crystal, symmetry, system, method, remark, net spin on all the N atoms [electrons], net spin on all the O atoms [electrons], net spin on all the Si atoms [electrons]
Si2N2O, Cmc21, "N on O's site next to O on N's site, charge -1, spin 1/2, about C1 symmetry", DD-PBE0 on HSE06 geometries, this charge is never the stable one, 0.21, 0.13, 0.65